- In₂GeTe [I4̄2d]: HSE06 calculated lowest direct bandgap 0.50 eV, calculated E_gap with SO coupling 0.31 eV
- PdZr15O32 [P1]: r2SCAN theoretical density 6.00 g/cm3, formation energy ΔE_cp relative to the most competing phases 46 meV atom⁻¹, atomisation energy per atom 7.25 eV/atom
- (010) TaV₂C surface [Cmcm]: r2SCAN+rVV10 E_vac − E_F 4.43 eV
- B-Nb2O5 [C2/c]: DD-r2SCANH with spin-orbit coupling E_g^dir − E_g (DD-r2SCANH) 0.16 eV
- Ba₃La₈AuF₃₂ [Cm]: PBEsol volume per atom 15.5 Å³ per atom
- Ca₂Pt₂Ga [C2/c]: LDA magnetic moment per atom 0.00 μ_B/atom
- TiCuGe [Pnma]: r2SCAN modulus of rigidity (G) 65 GPa, Young's modulus E 170 GPa
- monoclinic As2Se3 [P21/c]: DD-r2SCANH with spin-orbit coupling calculated band-gap energy 2.08 eV; vs lab value: optical gap = 2.0 eV (monoclinic, single crystal, 10 K, direct-transition fit to absorption edge)
- Hf₂ZrN₄ [Cmcm]: a search for hops corrected in HSE06 (with a learned potential, which alone relaxed some or all structures) copper interstitial migration energy along the most favorable pathway (HSE06) 3.139 eV
- Mg6TiO8 [Fm-3m], neutral O vacancy: r2SCAN with the RPA's correction V_O formation energy (RPA-corrected) 7.00 eV
- (110) Pd₂Sb surface [I4/mmm]: r2SCAN E_vac − E_F 4.67 eV
- T′-phase lanthanum cuprate: r2SCAN+rVV10 formation enthalpy -2.93 eV/atom
- Sc₂TlP [R3̄m]: r2SCAN+rVV10 magnetic moment per atom 0.00 μ_B/atom
- (111) Li₂PdSb surface [F4̄3m]: r2SCAN+rVV10 surface energy σ 0.75 J/m²
- ordered Sr₀.₅Ca₀.₅S [P4/mmm], neutral V_S center: r2SCAN M_tot(with vacancy) − M_tot(pristine) 0.00 μB
- SrLaAl₃O₇ [Cmm2]: r2SCAN theoretical density 4.27 g/cm3, formation energy ΔE_cp relative to the most competing phases 2 meV atom⁻¹, atomisation energy per atom 6.48 eV/atom